DFT results

crystal; space group; system; theory; remark; lowest optical phonon at the zone centre (negative if imaginary) [cm⁻¹]
K5CuO2Te; P4/mmm; -; DFT-PBEsol; -; 69.13
Cu4Ni; I4/mmm; -; EAM (force field); -; 104.4
FeIr4Mg3; P4/mmm; -; hybrid DFT (HSE06); -; 73.83
Ca5In; C2/m; -; hybrid DFT (HSE06); -; 42.77
CO2; R-3c; under an applied pressure of 4 GPa; r2SCAN+D3(BJ); -; 55.65
MgRuNi2C; P4/mmm; -; MACE-MPA-0 (machine-learned potential); -; 79.49
Ag3Ir2Co5; P3m1; -; PET-OMat-S (machine-learned potential); -; 22.36
CaMgAl4; F-43m; -; MACE-MPA-0 (machine-learned potential); -; 138.7
C10Br8N2; P21/c; under an applied pressure of 3 GPa; r2SCAN+D3(BJ); -; 26.93
KTlBr2; R-3m; -; SevenNet-0 (machine-learned potential); -; 34.28
Zr5Sb; Cmmm; -; MACE-MPA-0 (machine-learned potential); doubtful: it relaxed to a cell whose proportions differ from the given one's by over 8%; 48.54
1T-PtSe2; -; under biaxial strain of +0.75% in the (0001) plane; r2SCAN+D3(BJ); -; 173.8